Calculated properties

B substituting for Ga (site 4 of 4) in Ga4Al3N7 (Cm) (1 in 8) was studied in DD-PBE0, where its computed width of the largest electronic gap close to E_F equals 4.541 eV and its computed E_LUMO − E_HOMO equals 4.541 eV. Sn2Si3Ge (P2_1) was studied in PBEsol, where its E_form equals 0.17 eV atom⁻¹. Within HSE06, the (11-20) surface of molybdenum cobalt silicide (MoCo3Si5) (P3m1) (7.5-Å-thick slab) (remark: doubtful: it includes the strain energy of another functional's geometry) is found to have a specific surface energy of 2.25 J/m2. A neutral Si vacancy (V(Si)) (site 7 of 8) in SnSi8C (Cm) (simulation box of 30 atoms) was studied in PBEsol, where its density of electronic states g(E) within roughly 0.4 eV on either side of the Fermi level equals 0.288 states/eV per atom. Within HSE06+D3(BJ), a Bi dopant on a Se site (Bi(Se)) in 1T-VSe2 (P-3m1) (sublattice concentration 1/18) (remark: doubtful: the cells may differ in a second way, such as a distortion that only some of them made, so their differences needn't come from the stated change) is found to have a substitutional energy of 0.43 eV. Within r²SCAN, a neutral Sr interstitial in Sr2PtAl (R3m) (28-atom cell) is found to have a density of electronic states g(E) within roughly 0.4 eV on either side of the Fermi level of 0.774 states/eV per atom. indium aluminum gallium nitride (InAlGaN3) (Pmn2_1) was studied in PET-MAD-S 1.6+D3(BJ) (machine-learned potential), where its mean atomic volume equals 12.2 Å3/atom. Within PBEsol, the (0001) surface of cesium tantalum bromide (Cs2TaBr6) (P-3m1) (6.3-Å-thick slab) is found to have a density of electronic states g(E) within roughly 0.2 eV on either side of the Fermi level of 1.133 states/eV per atom. Within HISS, a film with its surfaces parallel to the (10-10) planes of Ca3Mg3In2Ga intermetallic (roughly 14 angstroms thick, using the ordered phase's crystallographic axes, outermost calcium atoms replaced by lithium) is found to have a computed electronic band gap of 0.00 eV. The (100) surface of CuClI (P-1) (12.0-Å-thick slab) was studied in HSE06 (remark: doubtful: the run may have ended in a false, metastable or unconverged electronic or spin state), where its density of electronic states g(E) within roughly 0.2 eV on either side of the Fermi level equals 0.702 states/eV per atom. Within SOGGA, Hg8N4I3Cl (P-3m1) is found to have an E_form of 0.16 eV atom⁻¹. Within r2SCAN+SOC, the (110) surface of Au2Al intermetallic (Fm-3m) (4.2-Å-thick slab) (remark: doubtful: it includes the strain energy of another functional's geometry) is found to have a specific surface energy of 0.94 J/m2. Within PET-OMat-S (machine-learned potential), Fe2Co2Al7 intermetallic (C2/m) (remark: without LO-TO splitting) is found to have a highest Γ-point phonon frequency of 474 cm^-1. The (001) surface of TlAt (Fm-3m) (10.5-Å-thick slab) was studied in HLE17, where its computed smallest valence-to-conduction band gap at the same k-point equals 2.982 eV. Within r²SCAN, the (010) surface of cesium carbide (CsC) (Pnma) (9.8-Å-thick slab) (remark: doubtful: the cells may differ in a second way, such as a distortion that only some of them made, so their differences needn't come from the stated change) is found to have a computed electronic band gap of 2.60 eV. Within HSE06+BSE, rubidium scandium gallium fluoride (RbScGaF7) (Amm2) is found to have a ground-state direct-exciton binding energy of 1.521 eV, a photon energy of the first optically allowed exciton resonance of 6.181 eV and a refractive index n at 589 nm with electron-hole interaction of 1.603.